Simulation summary

* chlorine-covered germanium (001) 2×1 surface, neutral Se atom on Ge's site, periodic surface cell, 1.28 nm²: r²SCAN+rVV10 mean Se–host bond length in the top atomic layer, without that site's Cl 2.53 Å